thermal ALD of Ir on Ir(111) from IrH(PF3)4, then H2, doses: 10 Pa for 2 s then 100 Pa for 10 s, with 5 s purges by a mean-field microkinetic model on rev-vdW-DF2 (worse than guessing on published processes) (remark: this model missed its lab check; no growth of Ir; that may be false, as this functional puts deposition too far uphill) -> net growth per cycle (GPC) of Ir at 200 °C 0.013 atoms/nm²